{"formula": "Ge3Ni4Pt3Si", "sg": "P3m1", "case": "+1.6% biaxial strain in the (0001) plane", "xc": "DFT (LDA)", "calculated band gap [eV]": 0.0}
{"formula": "wurtzite GaAs", "sg": "P63mc", "expt.": "GaAs (phase not stated): band gap 1.43 eV (E0 gap)", "xc": "HSE06+D3(BJ)", "calculated band gap [eV]": 1.0}
{"formula": "Mo2S3Te", "sg": "P3m1", "case": "+1% uniaxial strain along [11-20]", "xc": "DFT (LDA)", "remark": "doubtful: the gap is so narrow that the bands may be crossed or inverted", "calculated band gap [eV]": 0.1}
{"formula": "Sn5CdO6", "sg": "Pmm2", "case": "on the lattice of Sn5ZnO6", "xc": "PBE+D3(BJ)", "calculated band gap [eV]": 0.0}